Computed values

We ran LDA on neutral V_C in dolomite (CaMgC2O6) (40-atom supercell, elemental reference states) (remark: doubtful: it includes the strain energy of another functional's geometry) and found that its defect formation energy is 10.14 eV.
We ran PBEsol on a neutral Hf-on-Zr antisite in Hf2ZrCN2 (space group P3m1) (24-atom cell, from the pure elements) and found that its defect formation energy is -0.09 eV.
When a neutral In-on-Ga antisite (site 1 of 2) in InGa2AlS6 (space group R3) (30-atom cell, from the pure elements) is calculated with PBE (remark: doubtful: it includes the strain energy of another functional's geometry), the defect formation energy is 0.58 eV.
We ran LDA on neutral V_Se (site 3 of 6) in HgZn5Se6 (space group Pm, no. 6) (24-atom supercell, elemental reference states) (remark: doubtful: it includes the strain energy of another functional's geometry) and found that its defect formation energy is 4.25 eV.
When neutral V_O (6-fold site) in SrCu2O3 (space group Cmmm, no. 65) (36-atom supercell, elemental reference states) is calculated with SevenNet-l3i5 (machine-learned potential), the defect formation energy is 2.66 eV.
When a neutral Nb-on-Mo antisite (site 3 of 3) in NbMo3S8 (space group Pmm2) (24-atom cell, from the pure elements) is calculated with PET-OMat-S (machine-learned potential) (remark: doubtful: it includes the strain energy of another functional's geometry), the defect formation energy is -0.43 eV.
When a neutral S vacancy in NiS (space group P42/mmc) (32-atom cell, S-rich) is calculated with PBEsol, the defect formation energy is 2.69 eV.
When neutral V_Sn in lead metastannate (space group Cmcm, no. 63) (30-atom supercell, elemental reference states) is calculated with MACE-MPA-0+D3(BJ) (machine-learned potential), the defect formation energy is 7.38 eV.